First-principles data

| Compound | Space group | Case | Method | Remark | E_vac − E_CBM [eV] |
|---|---|---|---|---|---|
| CsMnI3 | P63/mmc | (10-11) surface, ending in half a plane of I over Mn, from the bulk band edges | r2SCAN+U+rVV10 | - | 3.4 |
| (101̄) triclinic Hf₃ZrO₈ surface | P1 | top layer 2 O, then O and Zr, from the bulk band edges | r2SCAN meta-GGA | - | 1.6 |
| Au2O3 | Fdd2 | (101) surface, ending in O over Au, from the bulk band edges | HSE06 hybrid DFT | - | 4.9 |
| (112̄0) rhombohedral MgHfO₃ surface | R3c | top layer half a layer of O, then O, half a layer of O and Mg₂Hf₂, from the bulk band edges | r2SCAN meta-GGA | - | 1.6 |
| (001) tetragonal Sr₄CaTe₅ surface | I4/mmm | top layer SrTe, then SrTe and CaTe, from the bulk band edges | r2SCAN+rVV10 | - | 2.6 |
| CaGa2As2 | P63/mmc | (10-10) surface, ending in Ga (out of GaAs) over As (out of GaAs) and Ca, from the bulk band edges | HSE06 hybrid DFT | - | 2.4 |
| KTb2CuS4 | Cmcm | (011) surface, ending in Cu over S and S, from the bulk band edges | r2SCAN meta-GGA | 4f levels left out | 3.9 |
| (110) monoclinic LiTa₃O₈ surface | C2/c | top layer O, then O, from the bulk band edges | HSE06 hybrid DFT | - | 5.2 |